Computed values

HSE06 gives an O self-interstitial neighboring an O self-interstitial in HfO<sub>2</sub> [Pca2<sub>1</sub>] (charge +1, spin 1/2, about C1 symmetry, nucleus: Hf with 8 O at 1.99 to 2.28 Å, 2.97 Å from the atom with the most spin) (remark: this charge is never the stable one; the electron may be partly the host's own; the isotropic part lacks core polarization) a ¹⁷⁷Hf Fermi contact hyperfine interaction of 8.47 MHz and a dipolar ¹⁷⁷Hf hyperfine coupling constant T (A∥ = a<sub>iso</sub> + 2T) of 1.79 MHz.